Calculated properties

We ran DD-PBE0 on HSE06 geometries on Al at the Hf position next to Lu at the Hf position in monoclinic HfO2 in No. 14 (charge -1, spin 1/2, about C1 symmetry, nucleus: Lu with 7 O at 2.13 to 2.57 Å, part of the defect, 2.57 Å from the atom with the most spin) (remark: this charge is never the stable one; the isotropic part lacks core polarization) and found that its Fermi contact hyperfine coupling of ¹⁷⁵Lu is 37.2 MHz and its anisotropic ¹⁷⁵Lu hyperfine constant b (A∥ = a + 2b) is 9.76 MHz.